formula	case	method	remark	minimum Nb–N distance [Å]	mean change in the vectors of bonds distant from the dopant sites [Å]
isolated slab with 6 metal-atom layers built from bulk ferroelectric Pca21 ZrO2 in the (100) orientation	polar axis c, 1×2 cell, bare, doped with 1 Nb for Zr and 1 N for O per 51 Å² cell, dopants in the second cation layer	r2SCAN+rVV10	not checked against measurements	1.88	0.02